Computed values

RPBE//rev-vdW-DF2 gives HCN adsorbed on Ni/Si-terminated NiSi(111) (remark: the same calculation in rev-vdW-DF2 missed its lab check) an adsorption energy (negative if bound) of -1.33 eV and a formation energy (against CH4(g), NH3(g) and H2(g)) of 1.87 eV.

DFT-PBEsol gives W migration by the vacancy mechanism in Nb (Im-3m) (path: the lowest for long-range travel, on Nb's site, paired with a vacancy of Nb) (remark: a rival form or path lies close; an unconfirmed saddle; this method missed its lab check) a migration volume (positive if pressure raises the barrier) of -0.2 Å³.

r²SCAN+rVV10 predicts that polar orthorhombic (Pca21) Hf0.5Zr0.5O2 with Ti on 6.25% of the cation sites (stress-free, one quasi-random Hf15Zr15Ti2O64 cell, uniform polarization reversal with oxygen crossing the cation planes, through Pbcm) has a volume per cation site (at the transition state) of 32.41 Å³ and a calculated band gap (at the transition state) of 3.5 eV.

HSE06 on r²SCAN geometries predicts that an H atom (neighbours Zn at 1.69 Å (which has 3 O), In at 2.21 Å (5 O); nearest O at 2.69 and 2.71 Å) at an O vacancy holding one H (charge 0; as H on metal; the missing O was bonded to 1 In, 1 Ga and 1 Zn; nearest metals Zn at 1.8 Å, In at 2.4 Å, Ga at 2.8 Å, In at 3.2 Å and Zn at 3.4 Å) in low-density a-InGaZnO₄ (ρ = 5.53 g/cm³) (remark: a learned potential made the glass; it may ionize in a larger cell; this form is never the stable one in HSE06) has a net s spin on the atom (in its PAW sphere) of 0.006 electrons.

hybrid DFT (HSE06) gives Sb incorporated on the S sublattice in 3R-molybdenum disulphide (lattice site of multiplicity 3 and Wyckoff letter a, bonded to 3 Mo, bond lengths averaging 2.40 Å) a distance from the Sb atom to its nearest neighbour, Mo (charge -1) of 2.71 Å and a displacement of the Sb atom from the lattice site (charge -1) of 0.42 Å.

r²SCAN molecular dynamics gives the Si recoil in silicon (Fd3̄m) (4 Si nearest neighbours, 144-atom supercell at 0 K, initial velocity ~3° from [3̄1̄1̄] and 57° from the vector to one of those neighbours, aimed to miss the Si atom 4.5 Å ahead by 0.2 Å) (remark: not checked against measurements; may be too low, as the damage wasn't relaxed) a threshold displacement energy (for any lasting damage) of 21.6 eV and a threshold displacement energy (for a Frenkel pair, not necessarily of the struck atom) of 21.6 eV.

r²SCAN+rVV10 predicts that one Mo adatom on Mo(110) with substitutional Pb at x = 0.25 in the first atomic layer (remark: this method missed its lab check on metal adatoms; the adatom is metastable, as it's lower once it enters or rearranges the surface; the added element's arrangement is assumed) has an adsorption energy from the free atom (negative if bound) of -4.009 eV.

rev-vdW-DF2//r²SCAN+rVV10 gives the reaction O-H* + Ru(tmm)(CO)3 → O-Ru(CO)3(tmm·H)* (Ru(tmm)(CO)3 = tricarbonyl(trimethylenemethane)ruthenium) at a full inhibitor layer of (tert-butyl)(dimethylamino)dimethylsilane (bound by SiMe2(tBu)(NMe2) + H* → SiC6H15* + C2H7N; 2.1 per nm²), less one molecule per cell, on amorphous SiO2 with 4.1 OH per nm² (1.45 nm² cell) (remark: not checked against measurements; from a constrained structure, not a true saddle; one patch of a glass that a learned potential made; the slab has a lower form) a transition-state energy (relative to the separated reactants) of 0.70 eV, an activation barrier (from the adsorbed state) of 1.25 eV and a shift of the transition-state energy by the inhibitor (inhibited less uninhibited surface, each at its best site) of 0.46 eV.

HSE06-D3//r²SCAN+rVV10 predicts that HCOOH adsorbed on the clean m-HfO₂(1̄11) surface (coverage 0.76 per nm², reacted: split into CHO2 (on Hf) and H (on O), 1 O-H bond opened) (remark: other products may be lower) has a reactive adsorption energy from the gas (negative if exothermic) of -2.82 eV.

B3LYP-D4/C-PCM predicts that TS2 (Ge–Si hydrolysis by H2O, SiGe model cluster GeF₃-SiH₃, aqueous phase) (3 further explicit waters, in pure water, associative path; at this point: Ge-Si breaks and 2 H transfers) has a Ge-Si distance (bond to the leaving group) of 2.639 Å and a magnitude of the imaginary frequency of 1207 cm-1.

ωB97X-D3(BJ) gives the gas-phase oxygen transfer Ir(EtCp) + N2O → IrO(EtCp) + N2 a reaction entropy at 298 K and 1 bar of -23.9 J/(mol K) and a zero-point contribution to the reaction enthalpy of 0.0 kJ/mol.

HSE06 (partly with r²SCAN force constants) + T-matrix and Boltzmann transport gives Ir on Ga's site in wurtzite GaN (P63mc) (charge +2, no free-carrier scattering, 1e20 defects/cm³, averaged over directions) (remark: the same calculation in r2SCAN missed its lab check on dopants that give free carriers; from a small supercell, whose images affect the defect strongly) a lattice thermal conductivity at 300 K (with only the defect's mass change) of 113 W/(m K).

HSE06 on r²SCAN geometries gives an O atom (neighbours Zn at 1.98 Å (which has 4 O), Zn at 2.02 Å (3 O), Zn at 2.02 Å (4 O), In at 2.17 Å (6 O); 2.92 Å from the defect) at an O vacancy (charge +1; the missing O was bonded to 1 In and 2 Zn; nearest metals Zn at 1.7 Å, Zn at 2.0 Å, In at 2.4 Å, In at 3.4 Å and Zn at 3.6 Å) in amorphous InZnO_x (In/Zn = 1/1) (remark: not checked against measurements; a learned potential made the glass; the structure isn't a minimum in HSE06; it may ionize in a larger cell; this form is never the stable one in HSE06) an isotropic ¹⁷O hyperfine coupling of -30.3 MHz, a principal ¹⁷O hyperfine value (smallest in size) of -24.8 MHz, a principal ¹⁷O hyperfine value (middle in size) of -25.1 MHz and a principal ¹⁷O hyperfine value (largest in size) of -41.0 MHz.

B3LYP-D4/C-PCM with no outer waters gives [Ni(HSO₄)(H₂O)₅]⁺ dissolved in water (octahedral, triplet, ligand bound by 1 sulfuryl O, protonated at sulfuryl O; ligand, in any protonation state: sulfate) a highest harmonic wavenumber of 3823 cm-1.

PBEsol ΔSCF on r²SCAN+rVV10 geometries gives a surface Ru atom (bonded to 9 Ru, and to Cl of the adsorbate; level with the adsorbate-free surface's top heavy atom; one of 4 alike) beside intact adsorbed MoO2Cl2 on pristine ruthenium (0001) substrate (surface concentration Γ = 0.99 nm⁻²) (remark: its lab check passed, but had no case like this; partly dissociated, with a bond stretched by over 18%; at best metastable, as a reacted form is lower) a core-level Ru 3d5/2 binding energy (from the Fermi level, calibrated to one measured line) of 279.71 eV and a core-level Ru 3d5/2 binding-energy shift (relative to the substrate's own line) of -0.28 eV.

DFT (r2SCAN) gives Ti incorporated on the W sublattice in tungsten(VI) oxide (P2₁/c) (remark: this charge state isn't settled) a local moment on the Ti atom (charge +1, in its PAW sphere) of -0.03 μB.

RPBE ΔSCF on r²SCAN+rVV10 geometries predicts that a surface Cu atom (bonded to 9 Cu, and to O of the adsorbate; level with the adsorbate-free surface's top heavy atom) beside reacted MoOCl4 (split into Cl3MoO (on Cu) and Cl (on Cu)) on pristine copper (111) substrate (surface concentration Γ = 1.14 nm⁻²) (remark: its lab check passed, but had no case like this; other products may be lower) has a core-level Cu 2p3/2 binding energy (from the Fermi level, calibrated to one measured line) of 932.66 eV and a core-level Cu 2p3/2 binding-energy shift (relative to the substrate's own line) of -0.15 eV.

CCSD(T)//ωB97X-D3(BJ) predicts that the process AlCl₃(C₂H₄)(g) + e⁻ → AlCl₂(C₂H₄)(g) + Cl⁺(g) + 2e⁻ (remark: not checked against measurements) has a thermochemical threshold energy at 0 K of 17.38 eV.

ωB97M-V//ωB97X-D3(BJ) predicts that the gas-phase dissociation AlH(OMe)2⁻ → AlH(OMe) + OCH3⁻ (remark: not checked against measurements; the ion is at best metastable) has a dissociation energy at 0 K of 3.37 eV.

RPA@PBEsol//r²SCAN+rVV10 gives TiCl₄ on clean In₀.₅Ga₀.₅As(110) (not dissociated, surface concentration 0.69E14 cm-2) (remark: not checked against measurements; the alloy is an ordered stand-in) an adsorption energy (negative if bound) of -1.02 eV.

r²SCAN-D4//PBE0-D3(BJ) predicts that the gas-phase reaction Al(hfac)(CH3)2 → Al(hfac)(CH2) + CH4 (hfac: hexafluoroacetylacetonate) (remark: not checked against measurements; a ground state's spin is unsure) has a reaction enthalpy at 298 K of 218.9 kJ/mol.

B2GP-PLYP-D3(BJ)//ωB97X-D3(BJ) gives gaseous Zr(GeH3)Cl3 (name: trichloro(germyl)zirconium) (remark: not checked against measurements) a vertical ionization energy of 9.51 eV, an adiabatic ionization energy of 8.82 eV, a vertical electron affinity of 1.28 eV, an adiabatic electron affinity of 1.74 eV and an anion vertical detachment energy of 2.15 eV.

B3LYP-D4/C-PCM predicts that the first intermediate in the aqueous cleavage of the Ge-O bond of GeCl2(OH)-OGeH3 (a cluster model of GeO2) by water (3 further explicit waters, in pure water, associative path; at this point: adduct) has a Ge-O distance (bond to the leaving group) of 1.778 Å.

r²SCAN+rVV10//rev-vdW-DF2 predicts that breakdown of CHNH already adsorbed on Al/Sc-terminated Al₃Sc(111) into CH* and NH* (remark: not checked against measurements) has a reaction energy (each species adsorbed separately) of -0.95 eV.